First-principles data

Calculations on the second transition state in the aqueous cleavage of the Si-C bond of Si(OH)3-CH3 (a cluster model of a low-k organosilicate) by F⁻ (4 further explicit waters, etchant at 1 mol/L, associative path; at this point: Si-C breaks and H transfer) with B3LYP-D4/C-PCM yield a Si(central)–C(leaving) bond length of 2.504 Å and an absolute value of the imaginary frequency of 1271 1/cm.

With HSE06, we obtain for a W<sub>Hf</sub>-H<sub>i</sub> pair in ordered Hf<sub>0.5</sub>Zr<sub>0.5</sub>O<sub>2</sub> (space group Pc) (net spin 1 μB at charge +2 and 2 μB at charge +1, in a metastable form at charge +1) (remark: the pair isn't bound at some charges; the host also self-traps holes; such energies were too low in their lab check) a vertical luminescence energy for valence-band hole capture, initial defect charge +1 of 2.37 eV and an E<sub>abs</sub> for hole photoemission to the valence band from q = +2 (vertical) of 4.24 eV.

With RPBE//rev-vdW-DF2, we obtain for the decomposition of surface-bound CH<sub>3</sub>CH(CH<sub>3</sub>)OH to surface-bound CH<sub>3</sub>CH(CH<sub>2</sub>)OH and H on Mo(110) with 10.7 coadsorbed CO per nm² (1.12 nm² cell) (remark: the reactant is unbound in this method, so this means little) a barrier height from the adsorbed reactant to the transition state of 2.98 eV.

With r2SCAN+rVV10 on rev-vdW-DF2 geometries, we obtain for an ordered monolayer of the alcohol C12H26O (R-OH → RO* + H*, R = dodecyl, H* on a surface anion) on bare (100) surface of MgO (3.25 molecules per nm², 2 per cell) (remark: not checked against measurements; protons moved, so the layer isn't quite the equation's product) a reaction energy per molecule relative to the uncoated surface and gas-phase molecules (negative = favorable) of -1.71 eV.

Calculations on CdSe (space group F-43m) (in shear on (111) along [1-10], other stresses relaxed) with r2SCAN yield a normal strain ε<sub>n</sub> across the shear plane at γ = 1.4% of 0.0 %, a normal strain ε<sub>n</sub> across the shear plane at γ = 3.5% of 0.0 %, a normal strain ε<sub>n</sub> across the shear plane at γ = 7% of 0.0 %, a normal strain ε<sub>n</sub> across the shear plane at γ = 10.5% of -0.1 %, a normal strain ε<sub>n</sub> across the shear plane at γ = 14% of -0.3 % and a normal strain ε<sub>n</sub> across the shear plane at γ = 17.5% of -0.6 %.

With r2SCAN with HSE06 band edges, we obtain for a La<sub>Zn</sub> center in ordered Mg<sub>0.125</sub>Zn<sub>0.875</sub>Se (space group F-43m) (an ordered alloy, on the 4b site with 4 Se neighbours at a mean 2.47 Å, with the pure elements as reservoirs) (remark: not converged with the cell's size; not checked against measurements) a formation energy with the Fermi level at midgap of -1.88 eV and a most stable charge state with the Fermi level at midgap of 1 e.

With PBEsol ΔSCF on r2SCAN+rVV10 geometries, we obtain for a C atom (in C6H23HfN6Ti; bonded to 3 H and N; one of 6 alike) of the adsorbed product of the step Hf-N-H* + Ti(NMe2)4 → Hf-N-Ti(NMe2)3* + HNMe2 (earlier: HfCl4 binds at N-H and loses Cl as HCl, then NH3 replaces the grafted group's Cl with NH2, releasing HCl (three times)) on β-Si<sub>3</sub>N<sub>4</sub>(0001) termination carrying 6.0 NH<sub>2</sub> + 6.0 NH per nm² (coverage 0.67 per nm²) (remark: not checked against measurements; the product may have lower forms) a C 1s BE shift, ref. C bonded to 3 H and N in gaseous Ti(NMe2)4, averaged over 8 such atoms of -1.82 eV.

Calculations on the aqueous scission of the silicon–oxygen bond in Si(OSiH<sub>3</sub>)<sub>2</sub>F-OSiH<sub>3</sub> (a molecular model for SiO<sub>2</sub>) by H<sub>3</sub>PO<sub>4</sub> in the presence of H<sub>3</sub>O⁺ (3 further explicit waters, etchant at 1 mol/L, its parts already together, associative path) with ωB97M-V/C-PCM//B3LYP-D4 (remark: this method missed its lab check) yield a Gibbs free energy change from the separated reactants to the product complex at 25 °C of 60.3 kJ/mol.

Calculations on the reaction Co* + 2 Cl* + en(g) → CoCl2(en)(g) (en = ethylenediamine) at the added Co atom (originally bonded to 4 Cl) on (10-14) CoCl<sub>2</sub> with one additional CoCl<sub>2</sub> unit (1.49 nm² cell) with HSE06-D3(BJ)//r2SCAN+rVV10 (remark: not checked against measurements) yield a net reaction energy per atom removed of -0.72 eV.

Calculations on a Zn atom (bonded to 4 O at 1.90 to 2.03 Å) (the lower in coupling of 2 such) in a-InZnO (In:Zn = 1:3) (defect-free, quenched sample 7) with r2SCAN with semicore states (remark: such values missed their lab check; a learned potential made the glass; the sign means little, as η is near 1) yield a ⁶⁷Zn quadrupole coupling C_Q (eQV_zz/h) of -15.6 MHz.

Calculations on the gas-phase dissociative ionization e⁻ + Ti(NCO)(NMe2)3 → Ti(NCO)(NMe2)2⁺ + NMe2 + 2 e⁻ with PBE0-D3(BJ)//ωB97X-D3(BJ) (remark: not checked against measurements) yield a thermodynamic threshold energy at 0 K of 9.66 eV.

With r2SCAN ΔSCF on r2SCAN+rVV10 geometries, we obtain for a C atom (in a molecule with no bond to the surface; bonded to H and 2 C; one of 4 alike) of intact adsorbed benzotriazole on hydroxylated α-Al<sub>2</sub>O<sub>3</sub>(0001) slab carrying 15.3 bridging OH groups per square nanometer of surface (coverage 0.73 per nm²) (remark: its lab check passed, but had no case like this) a C 1s core ionization energy (relative to the vacuum level of the surface with no adsorbate, calibrated using one experimental peak) of 289.53 eV.

With r2SCAN ΔSCF on r2SCAN+rVV10 geometries, we obtain for an O atom (bonded to H and C, and to La of the surface; donating an H bond to O) of intact adsorbed MeOH on adsorbate-free hexagonal La<sub>2</sub>O<sub>3</sub>(0001) (coverage 0.83 per nm²) (remark: not checked against measurements; at best metastable, as a reacted form is lower; a little less sure, as it converged slowly) a chemical shift ΔE<sub>b</sub> of the O 1s binding energy relative to O bound to H and C in gaseous methyl alcohol of -2.04 eV and a final-state (screening) part of the O 1s shift (relative to O bonded to H and C in gaseous MeOH) of -2.00 eV.

With rev-vdW-DF2, we obtain for the transition state for diffusion of B into the Si-terminated MnP-type RhSi(011) surface (axes b < a < c, 1.3 B atoms/nm², between its most stable site on the surface and that up to 2.15 Å deep) a height of B relative to the top atomic plane of the clean surface of -1.57 Å, a shortest B–Rh distance of 1.98 Å, a shortest B–Si distance of 2.10 Å and a QTAIM charge of B of -0.28 e.

With r2SCAN molecular dynamics, we obtain for the recoil ejection of GeCl from the surface of (2×1)-reconstructed germanium (100) surface with one chlorine atom bonded to each dimer atom (kick 25° from the outward normal at a random open azimuth to the group GeCl as a whole, which has 3 Ge-Ge bonds to the surface and whose Ge lies 2.03 Å below the highest atom, 1.28 nm² cell at 0 K, one trajectory after a recoil of 6.356 eV) a potential energy change at 198.44 fs of 4.50 eV, a potential energy change at 242.41 fs of 4.31 eV, a potential energy change at 304.89 fs of 4.40 eV and a potential energy change at 354.01 fs of 4.52 eV.

Calculations on the product-side complex on the gas-phase ligand-exchange pathway from Nb(CH<sub>3</sub>O)<sub>5</sub> + Zn(C<sub>2</sub>H<sub>5</sub>)<sub>2</sub> to Nb(C<sub>2</sub>H<sub>5</sub>)(CH<sub>3</sub>O)<sub>4</sub> + Zn(C<sub>2</sub>H<sub>5</sub>)(CH<sub>3</sub>O) (singlet) with r2SCAN-D4//ωB97X-D3(BJ) (remark: not checked against measurements) yield a relative enthalpy at 298 K (vs. separated reactants) of -63.7 kJ/mol.